When an O atom (bonded to 1 In and 2 Zn; 2.84 Å from the defect) at an O vacancy holding one H (charge +1; as H on metal; the missing O was bonded to 1 Ga and 2 Zn; nearest metals Ga at 1.8 Å, Zn at 2.1 Å, Zn at 2.8 Å, In at 3.1 Å and Ga at 3.7 Å) in InGaZnO4 (amorphous, low density, 4.75 g/cm³) is calculated with HSE06 on r2SCAN geometries (remark: such values missed their lab check; a learned potential made the glass), the nuclear quadrupole coupling constant C_Q of ¹⁷O is 5.40 MHz.
When the reaction MoO2Cl2 → MoO2Cl* + Cl* at a full inhibitor layer of trimethylamine (bound by NMe3 → C3H8N* + ½ H2; 3.3 per nm²), less one molecule per cell, on clean Mo(110) (simulation cell cross-section 1.54 nm²) is calculated with r2SCAN+rVV10 (remark: an unconfirmed saddle), the reacting Mo-Cl distance at the transition state (shorter of two) is 2.63 Å, the transition-state Mo-Cl distance of the reacting pairs, longer of the two is 3.34 Å and the d(Mo–Mo) of the reacting atoms at the TS is 2.53 Å.
When monoclinic (P21/c) ZrO2 with Ge on 12.5% of the cation sites (stress-free, one quasi-random Zr28Ge4O64 cell) is calculated with LDA (remark: not checked against measurements; the monoclinic phase is strongly distorted), the one third of the trace of the optical dielectric tensor is 5.20.
When Ni on Sn's site in rutile SnO2 (space group P42/mnm) is calculated with r2SCAN with HSE06 band edges (remark: a further charge may be stable; a charge may not be stable; this method missed its lab check), the minimum stable charge q_min is -2 e.
We ran rev-vdW-DF2//r2SCAN+rVV10 on the reaction CH3* + H* → CH4(g) (recombinative desorption) at the two atoms of the upper terrace's last dimer (Ge-CH3 and Ge-H) on otherwise clean silicon (001) surface with (2×1) terraces separated by rebonded SB steps (periodic surface cell, 4.73 nm²) (remark: r2SCAN+rVV10 missed its lab check on barriers; a higher saddle may lie on the way; a structure isn't fully relaxed; other bonds change too; the steps were kept buckled, though a level form with spins is lower in some methods; the surface rearranged as it relaxed) and found that its reverse activation barrier measured from the adsorbed final state is 1.53 eV.
We ran r2SCAN on HSE06 geometries on V_O–V_O in orthorhombic Si2N2O (space group Cmc2_1) (charge -1, spin 1/2, about Cs symmetry, nucleus: Si with 3 N at 1.76 to 1.80 Å and 1 Si at 2.44 Å, 2.85 Å from the atom with the most spin, mean of 2 alike) (remark: the isotropic part lacks core polarization) and found that its ²⁹Si isotropic hyperfine coupling constant is -11.9 MHz and its anisotropic HF interaction constant b for ²⁹Si (defined by A∥ = a + 2b) is -8.18 MHz.
When the reaction Pt(MeCp)Me3 → Pt(MeCp)Me2* + Me* (dissociative adsorption) on clean Ru(0001) (periodic surface cell, 1.01 nm²) is calculated with r2SCAN+rVV10 (remark: not checked against measurements), the E_ads before reaction (negative = bound) is -1.23 eV and the reaction energy ΔE, separated reactants → product, at the most favorable site found is -3.64 eV.
We ran ωB97M-V//r2SCAN+rVV10 on the reaction O-H* + MoO2Cl2 → O-MoO2Cl* + HCl at a full inhibitor layer of (dimethylamino)trimethylsilane (bound by SiMe3(NMe2) + H* → SiC3H9* + C2H7N; 2.7 per nm²) on a-MoO3 with 4.1 OH/nm² (Mo native oxide model) (simulation cell cross-section 1.46 nm²) (remark: not checked against measurements; a surface atom is drawn up, over an unknown barrier; from a constrained structure, not a true saddle; one patch of a glass that a learned potential made; the products lie above the transition state) and found that its TS energy relative to separated reactants is -0.07 eV and its inhibitor-induced shift in transition-state energy (inhibited minus uninhibited surface, each at its best site) is -0.39 eV.
We ran r2SCAN-D4//PBE0-D3(BJ) on the gas-phase reaction Mo(CO)5 → Mo(CO)4 + CO (remark: this method missed its lab check) and found that its BDE at 298 K is 167.2 kJ mol⁻¹.
We ran scalar-relativistic r2SCAN on the Na–Cd pair (neutral atoms, isolated) (lowest-lying state found, taken as positive with the positive pole at Cd) and found that its μ(R = 1.1 Å) is -2.96 D, its μ(R = 1.2 Å) is -3.22 D, its μ(R = 1.3 Å) is -3.32 D, its μ(R = 1.4 Å) is -3.41 D, its μ(R = 1.5 Å) is -3.50 D and its μ(R = 1.6 Å) is 0.42 D.
We ran r2SCAN-D4//ωB97X-D3(BJ) on the gas-phase dissociative ionization e⁻ + HfOF2 → HfOF⁺ + F + 2 e⁻ (remark: not checked against measurements) and found that its thermochemical onset at 0 K is 14.14 eV.
When the reaction cyclo[C(CH2CH3)CH2CH2CH2CH]* → cyclo[C(CH2CH3)CH2CH2CHCH]* + H* on Si-terminated IrSi(011) (axes b < a < c) is calculated with RPBE//rev-vdW-DF2 (remark: not checked against measurements), the reaction energy E_rxn, non-interacting separate adsorbates is -0.14 eV.